DFT results

According to HSE06, Pd2GeSi in #99 (remark: doubtful) has a Fermi-surface average of v_F of 8.996 10⁵ m/s.
According to SCAN, CV2 in #164 (remark: doubtful) has a Fermi-surface average of v_F of 2.289 10⁵ m/s.